DFT results

At the HSE level, Sc2HfCu (P4/mmm) (-0.5% uniaxial strain along [001]) shows a softest optical mode frequency at q = 0 (negative if unstable) of 59.31 1/cm.
At the r²SCAN level, Co$_2$GaBiO$_6$ (R3) (remark: not the ground state) shows a net magnetic moment μ of 0.36 μB/atom.
At the GGA-PBEsol level, Ti$_2$AlN MAX phase (+0.5% biaxial strain in the (0001) plane) shows a calculated VBM–CBM gap of 0.00 eV. Experimentally, unstrained Ti2AlN (MAX phase, P63/mmc) has a band gap of 0 eV (a metal, no gap).
At the PET-OMAD-S (machine-learned potential) level, AgScS$_2$ (P3m1) shows an isotropic shear modulus μ (Hill approximation) of 21.67 GPa, a Hill-averaged Young's modulus of 59.36 GPa, a second-order elastic constant C$_{11}$ of 109.3 GPa, a second-order elastic constant C$_{12}$ of 49.70 GPa, a second-order elastic constant C$_{13}$ of 61.54 GPa and a second-order elastic constant C$_{33}$ of 122.1 GPa.